## wurtzite CdSe (space group No. 186), I_{Se}
r²SCAN+rVV10 with HSE06 band edges results
remark: this method missed its lab check
highest stable charge q: 1 e
lowest stable charge state q: 0.00 e

## InAl3As4 (space group P-43m), Re on In's site, an ordered alloy
r²SCAN with HSE06 band edges results
remark: a further charge may be stable
highest stable charge q: 2 e
lowest stable charge state q: -1 e